First-principles data

Task: estimate the DFT-PBEsol result for In2GaAlO6 (space group R3) (at 2 GPa).
Answer: V/N 10.8 Å3/atom